First-principles data

Formula, Case, Theory, Shortest Co–O bond length to the ligand's phosphoryl O atoms [Å], Longest bond length from Co to the ligand's phosphoryl O [Å], Shortest bond distance between cobalt and an aqua ligand [Å], d_max(Co–OH2) [Å]
[Co(C2H7O7P2)(H2O)4]²⁺ dissolved in water, "octahedral, singlet, ligand bound by 2 phosphoryl O, protonated at alcohol O and phosphoryl O ×3; ligand, in any protonation state: 1-hydroxyethane-1,1-diphosphonate", B3LYP-D4/C-PCM with no outer waters, 1.883, 1.902, 1.921, 1.933